First-principles data

1. C54 TiSi<sub>2</sub> (131) twin boundary with interstitial nitrogen, 1.37 solute atoms per nm², with a the shortest axis and c the longest: RPBE (remark: not checked against measurements) E<sub>seg</sub> at the most stable site vs. the same site type in bulk TiSi<sub>2</sub> (negative if bound) -0.96 eV